We ran PBE0-D3(BJ)/SMD//B3LYP-D4 on the formation of Si(GeH₃)₃(ONH₂) and H₂ from NH₂OH and SiH(GeH₃)₃ in aqueous solution (un-ionized molecules at 1 M in pure water, without explicit solvation) (remark: checked against only a few measurements) and found that its Gibbs energy of reaction at 25 °C is -23.3 kJ/mol.
We ran ωB97M-V/SMD//B3LYP-D4 on the formation of HCl and SiH₂(OH)(OAsH₂) from HOCl and SiH₂(OH)(AsH₂) in aqueous solution (un-ionized molecules at 1 M in pure water, without explicit solvation) (remark: checked against only a few measurements) and found that its Gibbs energy of reaction at 25 °C is -303.5 kJ/mol and its electronic energy of reaction is -308.7 kJ/mol.
When the aqueous reaction H3PO4 + [SiF3(OAl(OH)3)]⁻ → SiF3(OP(O)(OH)2) + [Al(OH)4]⁻ (un-ionized molecules at 1 M in pure water, without explicit solvation) is calculated with PBE0-D3(BJ)/SMD//B3LYP-D4 (remark: checked against only a few measurements), the Gibbs energy of reaction at 25 °C is 65.9 kJ/mol.
We ran DLPNO-CCSD(T)/CBS//B3LYP-D4 plus ωB97M-V/SMD solvation on the aqueous reaction SiF2(CH3)(OSiH3) + H2O → SiF2(OH)(CH3) + SiH3(OH) (undissociated molecules at 1 mol/L in pure water, no explicit solvent) (remark: checked against only a few measurements) and found that its Gibbs energy of reaction at 25 °C is 6.8 kJ/mol.
When the formation of SiH₃F and SiF₃(OH) from SiF₃(SiH₂F) and H₂O in aqueous solution (un-ionized molecules at 1 M in pure water, without explicit solvation) is calculated with PBE0-D3(BJ)/SMD//B3LYP-D4 (remark: checked against only a few measurements), the Gibbs energy of reaction at 25 °C is -119.1 kJ/mol.
When the aqueous reaction HCl + Al(OH)2(AsH2)(H2O) → AsH3 + AlCl(OH)2(H2O) (undissociated molecules at 1 mol/L in pure water, no explicit solvent) is calculated with ωB97M-V/C-PCM//B3LYP-D4 (remark: checked against only a few measurements), the Gibbs energy of reaction at 25 °C is -119.0 kJ/mol.
We ran LC-ωPBE-D3(BJ)/SMD//B3LYP-D4 on the aqueous reaction Si(NH2)(OSiH3)2(NHSiH3) + H2O2 → SiH3(NH2) + Si(NH2)(OOH)(OSiH3)2 (undissociated molecules at 1 mol/L in pure water, no explicit solvent) (remark: checked against only a few measurements) and found that its Gibbs energy of reaction at 25 °C is -5.6 kJ/mol.
When the formation of CH₃COOH and SiH₂(NH₂)(OSiH₃) from CH₃C(O)OOH and SiH₂(NH₂)(SiH₃) in aqueous solution (un-ionized molecules at 1 M in pure water, without explicit solvation) is calculated with DLPNO-CCSD(T)/CBS//B3LYP-D4 plus ωB97M-V/SMD solvation (remark: checked against only a few measurements), the Gibbs energy of reaction at 25 °C is -544.4 kJ/mol.
We ran LC-ωPBE-D3(BJ)/SMD//B3LYP-D4 on the formation of Si(OH)(CH₃)₂(CH₂CH₂CF₃) and SiH₃(OH) from Si(CH₃)₂(OSiH₃)(CH₂CH₂CF₃) and H₂O in aqueous solution (un-ionized molecules at 1 M in pure water, without explicit solvation) (remark: checked against only a few measurements) and found that its Gibbs energy of reaction at 25 °C is 11.9 kJ/mol.
When the aqueous reaction HF + C6H10O3Si2 (SMILES O[Si](O)(O[SiH3])c1ccccc1) → SiH3(OH) + C6H7FO2Si (SMILES O[Si](O)(F)c1ccccc1) (undissociated molecules at 1 mol/L in pure water, no explicit solvent) is calculated with ωB97M-V/SMD//B3LYP-D4 (remark: checked against only a few measurements; the continuum hydrates HF too weakly), the Gibbs energy of reaction at 25 °C is -29.3 kJ/mol and the electronic energy of reaction is -24.1 kJ/mol.
We ran LC-ωPBE-D3(BJ)/SMD//B3LYP-D4 on the formation of SiH₃(NH₂) and Si(OH)₂(NH₂)(OOH) from Si(OH)₂(NH₂)(NHSiH₃) and H₂O₂ in aqueous solution (un-ionized molecules at 1 M in pure water, without explicit solvation) (remark: checked against only a few measurements) and found that its Gibbs energy of reaction at 25 °C is -11.6 kJ/mol.
When the aqueous transformation of the reactants H₂O and Sc(OH)₂(OScCl₂(H₂O))(H₂O) into the products ScCl₂(OH)(H₂O) and Sc(OH)₃(H₂O) (un-ionized molecules at 1 M in pure water, without explicit solvation) is calculated with ωB97M-V/C-PCM//B3LYP-D4 (remark: checked against only a few measurements), the Gibbs energy of reaction at 25 °C is 33.8 kJ/mol.
When the aqueous reaction H2O + In(OH)2(NHInCl2(H2O))(H2O) → In(OH)2(NH2)(H2O) + InCl2(OH)(H2O) (undissociated molecules at 1 mol/L in pure water, no explicit solvent) is calculated with ωB97M-V/C-PCM//B3LYP-D4 (remark: checked against only a few measurements), the Gibbs energy of reaction at 25 °C is 12.4 kJ/mol.
When H₃PO₄ + Zr(OH)₃(OSiF₃) → SiF₃(OP(O)(OH)₂) + Zr(OH)₄ in water (un-ionized molecules at 1 M in pure water, without explicit solvation) is calculated with ωB97M-V/C-PCM//B3LYP-D4 (remark: checked against only a few measurements), the Gibbs energy of reaction at 25 °C is 47.4 kJ/mol.
We ran PBE0-D3(BJ)/SMD//B3LYP-D4 on SiF₃(OSiF₃) + H₃PO₄ → SiF₃(OP(O)(OH)₂) + SiF₃(OH) in water (un-ionized molecules at 1 M in pure water, without explicit solvation) (remark: checked against only a few measurements) and found that its Gibbs energy of reaction at 25 °C is 9.4 kJ/mol.
When the formation of SiF₃(OSiH₂SiH₃) and H₂O from SiF₃(SiH₂SiH₃) and H₂O₂ in aqueous solution (un-ionized molecules at 1 M in pure water, without explicit solvation) is calculated with r²SCAN-D4/SMD//B3LYP-D4 (remark: checked against only a few measurements), the Gibbs energy of reaction at 25 °C is -517.0 kJ/mol.
When the aqueous reaction HOCl + SiH(OH)2(GeH3) → HCl + SiH(OH)2(OGeH3) (undissociated molecules at 1 mol/L in pure water, no explicit solvent) is calculated with r²SCAN-D4/SMD//B3LYP-D4 (remark: checked against only a few measurements), the Gibbs energy of reaction at 25 °C is -384.4 kJ/mol.
When the formation of P(O)(OH)₂(OGeF₃) and Si(OH)₄ from H₃PO₄ and Si(OH)₃(OGeF₃) in aqueous solution (un-ionized molecules at 1 M in pure water, without explicit solvation) is calculated with PBE0-D3(BJ)/SMD//B3LYP-D4 (remark: checked against only a few measurements), the Gibbs energy of reaction at 25 °C is 16.4 kJ/mol.
We ran ωB97M-V/SMD//B3LYP-D4 on the formation of GeF₃(OOH) and Si(OH)₄ from H₂O₂ and Si(OH)₃(OGeF₃) in aqueous solution (un-ionized molecules at 1 M in pure water, without explicit solvation) (remark: checked against only a few measurements) and found that its Gibbs energy of reaction at 25 °C is 25.6 kJ/mol and its electronic energy of reaction is 31.5 kJ/mol.
When the formation of H₂ and Ge(OH)(GeH₃)(SiH₃)₂ from H₂O and GeH(GeH₃)(SiH₃)₂ in aqueous solution (un-ionized molecules at 1 M in pure water, without explicit solvation) is calculated with ωB97M-V/SMD//B3LYP-D4 (remark: checked against only a few measurements), the Gibbs energy of reaction at 25 °C is 13.6 kJ/mol and the electronic energy of reaction is 28.0 kJ/mol.
When the formation of SnF₄ and Sn(OH)₄ from HF and Sn(OH)₃(OSnF₃) in aqueous solution (un-ionized molecules at 1 M in pure water, without explicit solvation) is calculated with ωB97M-V/SMD//B3LYP-D4 (remark: checked against only a few measurements; the continuum hydrates HF too weakly), the Gibbs energy of reaction at 25 °C is -8.6 kJ/mol and the electronic energy of reaction is 4.5 kJ/mol.
When the formation of SiF(CH₃)₂(CH₂CH₂CF₃) and SiH₃(OH) from Si(CH₃)₂(OSiH₃)(CH₂CH₂CF₃) and HF in aqueous solution (un-ionized molecules at 1 M in pure water, without explicit solvation) is calculated with LC-ωPBE-D3(BJ)/SMD//B3LYP-D4 (remark: checked against only a few measurements; the continuum hydrates HF too weakly), the Gibbs energy of reaction at 25 °C is -29.3 kJ/mol.
When the reaction Si(OH)₃(OB(OH)₂) + H₂O₂ → B(OH)₃ + Si(OH)₃(OOH) in aqueous solution (un-ionized molecules at 1 M in pure water, without explicit solvation) is calculated with ωB97M-V/SMD//B3LYP-D4 (remark: checked against only a few measurements), the Gibbs energy of reaction at 25 °C is 13.3 kJ/mol and the electronic energy of reaction is 19.0 kJ/mol.
We ran r²SCAN-D4/SMD//B3LYP-D4 on the formation of H₂SO₄ and SiH(OH)₂(OSiH₃) from S(O)₂(OH)(OOH) and SiH(OH)₂(SiH₃) in aqueous solution (un-ionized molecules at 1 M in pure water, without explicit solvation) (remark: checked against only a few measurements) and found that its Gibbs energy of reaction at 25 °C is -553.9 kJ/mol.